First-principles data

With rev-vdW-DF2, we obtain for dissociation of adsorbed cyclo[CH(O)CHCHCH2CHCH] into cyclo[CH(O)CHCHCHCHCH]* and H* on Ir(100) a C-H bond length in the transition state (breaking bond) of 1.58 Å, an imaginary frequency of the transition state (magnitude, rigid slab) of 863 1/cm, a net Bader charge of the adsorbate at the transition state of -0.54 e and a ΔZPE‡ (forward) of -0.20 eV.